{"formula": "monoclinic ZrWGe₂Si₂", "sg": "C2/m", "case": "P = 2.5 GPa", "xc": "r²SCAN", "volume [Å³/atom]": 15.5}
{"formula": "cubic Ta₃TiMn₈In₄", "sg": "Pm3̄m", "xc": "PET-OMat-S (machine-learned potential)", "volume [Å³/atom]": 14.9}